Calculated properties

1. BN (space group F-43m), coherent twin boundary on (111), a rotation twin, under 3% tensile strain along the plane's normal, counting the work against that constant stress, repeated every 34 Å: HSE06 on r2SCAN geometries (remark: not checked against measurements) calculated band gap without the fault 5.712 eV
2. first intermediate formed when aqueous HCl cleaves the Si-N bond of the silicon nitride model cluster SiF3-NHSiH3, 3 further explicit waters, etchant at 1 mol/L, its parts already together, associative path; at this point: adduct: ωB97M-V/SMD//B3LYP-D4 Si-N Wiberg bond order (bond to the leaving group) 0.76, intrinsic atomic orbital charge on the central Si 1.99 e, intrinsic atomic orbital charge on the leaving N -1.18 e, Si-O Wiberg bond order (new bond) 0.38